When In3GaN4 (P3m1) is calculated with DFT (PBE), the length of lattice vector a is 3.486 angstrom and the length of lattice vector c is 11.35 angstrom.
When the (100) face of Zr₂Zn (I4/mmm) (t_film = 8.2 Å) is calculated with DFT (r2SCAN) (remark: doubtful: it includes the strain energy of another functional's geometry), the surface energy per unit area is 1.85 J/m².